{"formula": "gaseous Mo(cod)(CO)2", "case": "name: dicarbonyl(1,5-cyclooctadiene)molybdenum", "xc": "G0W0@ωB97X-D3(BJ)//ωB97X-D3(BJ)", "remark": "not checked against measurements", "binding energy of occupied level 25 (counted from the highest, with levels of like energy grouped) [eV]": 26.0, "binding energy of occupied level 26 (counted from the highest, with levels of like energy grouped) [eV]": 33.0}
{"formula": "gaseous Ru(PhEt)(C4H6)", "case": "name: (butadiene)(ethylbenzene)ruthenium", "xc": "G0W0@ωB97X-D3(BJ)//ωB97X-D3(BJ)", "remark": "not checked against measurements", "binding energy of occupied level 25 (counted from the highest, with levels of like energy grouped) [eV]": 23.9, "binding energy of occupied level 26 (counted from the highest, with levels of like energy grouped) [eV]": 24.9, "binding energy of occupied level 27 (counted from the highest, with levels of like energy grouped) [eV]": 26.8}
{"formula": "gaseous LaCl2(NiPr2)", "case": "name: dichloro(diisopropylamido)lanthanum", "xc": "G0W0@ωB97X-D3(BJ)//ωB97X-D3(BJ)", "remark": "not checked against measurements", "binding energy of occupied level 25 (counted from the highest, with levels of like energy grouped) [eV]": 28.0}
{"formula": "gaseous Pd(acac)2", "case": "name: bis(acetylacetonato)palladium", "xc": "G0W0@ωB97X-D3(BJ)//ωB97X-D3(BJ)", "remark": "not checked against measurements", "binding energy of occupied level 25 (counted from the highest, with levels of like energy grouped) [eV]": 17.1, "binding energy of occupied level 26 (counted from the highest, with levels of like energy grouped) [eV]": 18.1, "binding energy of occupied level 27 (counted from the highest, with levels of like energy grouped) [eV]": 19.2, "binding energy of occupied level 28 (counted from the highest, with levels of like energy grouped) [eV]": 22.5, "binding energy of occupied level 29 (counted from the highest, with levels of like energy grouped) [eV]": 23.9, "binding energy of occupied level 30 (counted from the highest, with levels of like energy grouped) [eV]": 24.6}
{"formula": "gaseous WF6(thf)", "case": "name: hexafluoro(tetrahydrofuran)tungsten", "xc": "G0W0@ωB97X-D3(BJ)//ωB97X-D3(BJ)", "remark": "not checked against measurements", "binding energy of occupied level 25 (counted from the highest, with levels of like energy grouped) [eV]": 25.0, "binding energy of occupied level 26 (counted from the highest, with levels of like energy grouped) [eV]": 26.1, "binding energy of occupied level 27 (counted from the highest, with levels of like energy grouped) [eV]": 33.3, "binding energy of occupied level 28 (counted from the highest, with levels of like energy grouped) [eV]": 36.1, "binding energy of occupied level 29 (counted from the highest, with levels of like energy grouped) [eV]": 37.1}
{"formula": "gaseous tBu-amd", "case": "name: the neutral radical of the N,N'-di-tert-butylacetamidinato ligand", "xc": "G0W0@ωB97X-D3(BJ)//ωB97X-D3(BJ)", "remark": "not checked against measurements", "binding energy of occupied level 25 (counted from the highest, with levels of like energy grouped) [eV]": 22.1, "binding energy of occupied level 26 (counted from the highest, with levels of like energy grouped) [eV]": 22.7, "binding energy of occupied level 27 (counted from the highest, with levels of like energy grouped) [eV]": 23.1, "binding energy of occupied level 28 (counted from the highest, with levels of like energy grouped) [eV]": 23.9, "binding energy of occupied level 29 (counted from the highest, with levels of like energy grouped) [eV]": 25.2, "binding energy of occupied level 30 (counted from the highest, with levels of like energy grouped) [eV]": 26.8}
{"formula": "gaseous Mo(allyl)3", "case": "name: tris(allyl)molybdenum", "xc": "G0W0@ωB97X-D3(BJ)//ωB97X-D3(BJ)", "remark": "not checked against measurements", "binding energy of occupied level 25 (counted from the highest, with levels of like energy grouped) [eV]": 25.2}
{"formula": "gaseous MnCp(C2Me2)(CO)", "case": "name: (2-butyne)(carbonyl)(cyclopentadienyl)manganese", "xc": "G0W0@ωB97X-D3(BJ)//ωB97X-D3(BJ)", "remark": "not checked against measurements; a ground state's spin is unsure", "binding energy of occupied level 25 (counted from the highest, with levels of like energy grouped) [eV]": 17.9, "binding energy of occupied level 26 (counted from the highest, with levels of like energy grouped) [eV]": 17.9, "binding energy of occupied level 27 (counted from the highest, with levels of like energy grouped) [eV]": 18.0, "binding energy of occupied level 28 (counted from the highest, with levels of like energy grouped) [eV]": 21.7, "binding energy of occupied level 29 (counted from the highest, with levels of like energy grouped) [eV]": 22.5, "binding energy of occupied level 30 (counted from the highest, with levels of like energy grouped) [eV]": 23.5}